Calculated properties

Formula  System  Functional  Remark  Change in adsorbate binding energy from the clean surface (positive = weakened, negative = strengthened) [eV]
Al(CH3)3 adsorbed on Al-terminated γ-TiAl(110) precovered with 4.4 N(CH3)2 per nm²  cell cross-section 1.37 nm^2  rev-vdW-DF2  this method missed its lab check on clean surfaces; an adsorbed state may be short-lived; it may split as it lands; it binds differently on the clean surface  0.54
atomic Cl adsorbed on Si-terminated C54-TiSi2(111) precovered with 1.7 C6H6 per nm²  cell cross-section 1.82 nm^2  r2SCAN+rVV10//rev-vdW-DF2  the same calculation in rev-vdW-DF2 missed its lab check on clean surfaces; the clean surface's cell may differ in width  -0.06
NiCp(NO) adsorbed on Ni/Si-terminated NiSi(111) precovered with 7.8 Ni per nm²  cell cross-section 1.16 nm^2  optB88-vdW//rev-vdW-DF2  the same calculation in rev-vdW-DF2 missed its lab check on clean surfaces; it binds differently on the clean surface  -0.36
MoCl₅ on the (321) surface of molybdenum precovered with 7.2 chlorine atoms per nm²  cell cross-section 1.11 nm^2  r2SCAN+rVV10//rev-vdW-DF2  the same calculation in rev-vdW-DF2 missed its lab check on clean surfaces; the layer rearranges into a higher form than its reference, and a lower one may exist; an adsorbed state may be short-lived; it may split as it lands  4.41
Ni(CH₂CHCH₂)₂ on Ni-terminated δ-Ni₂Si(100) (b < a < c setting) with 6.7 CH₃ nm⁻² preadsorbed  cell cross-section 1.05 nm^2  RPBE//rev-vdW-DF2  the same calculation in rev-vdW-DF2 missed its lab check on clean surfaces; it binds differently on the clean surface  1.64
H atom on hexafluoroacetylacetonate-precovered Rh(211), 1.7 hfac per nm²  1.78 nm² cell, hfac: hexafluoroacetylacetonate  r2SCAN+rVV10//rev-vdW-DF2  the same calculation in rev-vdW-DF2 missed its lab check on clean surfaces; the layer has a lower arrangement that the search missed; the search may have missed a lower arrangement of the layer; the slab's lower magnetic state isn't used; the clean surface's cell may differ in width  0.03
NH₂NH* on dmbd-precovered Ru(10-15) (1.2 dmbd/nm²)  1.69 nm² cell, dmbd: 2,3-dimethylbutadiene  RPBE//rev-vdW-DF2  the same calculation in rev-vdW-DF2 missed its lab check on clean surfaces; the clean surface was searched harder than the layer; the clean surface's cell may differ in width  0.23
Cu(dmap)2 adsorbed on Al-terminated θ-CuAl2(001) precovered with 1.6 dmap per nm²  1.83 nm² cell, dmap: 1-dimethylamino-2-propoxide  RPBE//rev-vdW-DF2  the same calculation in rev-vdW-DF2 missed its lab check on clean surfaces; the layer rearranges into a higher form than its reference, and a lower one may exist; a bond is so stretched that an adsorbate may be little more than its pieces; the clean surface was searched harder than the layer; it binds differently on the clean surface  1.61
SiH₂Cl₂ adsorbed on Si-terminated MnP-type RhSi(011) (axes b < a < c) precovered with 12.6 Si per nm²  cell cross-section 1.58 nm^2  rev-vdW-DF2  this method missed its lab check on clean surfaces; an adsorbed state may be short-lived; the search may have missed a lower arrangement of the layer  0.05
MoOCl₂/Mo₃Si(110) (Si-terminated, Si precoverage 17.7 nm⁻²)  cell cross-section 1.35 nm^2  rev-vdW-DF2  this method missed its lab check on clean surfaces; an adsorbed state may be short-lived; the search may have missed a lower arrangement of the layer  0.43
TiI₄ adsorbed on the Al-terminated (110) face of Al₃Ti after preadsorption of 5.7 C₂H₅ species per nm²  cell cross-section 1.4 nm^2  optB88-vdW//rev-vdW-DF2  the same calculation in rev-vdW-DF2 missed its lab check on clean surfaces; it binds differently on the clean surface  1.73
Ir(MeCp) adsorbed on Ir(111) precovered with 3.7 N per nm²  1.61 nm² cell  optB88-vdW//rev-vdW-DF2  the same calculation in rev-vdW-DF2 missed its lab check on clean surfaces; the clean surface's cell may differ in width  0.04